| Crystal | Space group | Case | Functional | Cell volume per atom [Å³/atom] |
|---|---|---|---|---|
| hexagonal NbMoSeTe3 | P-6m2 | -2.25% strain applied along the [1-100] axis | rev-vdW-DF2 | 24.4 |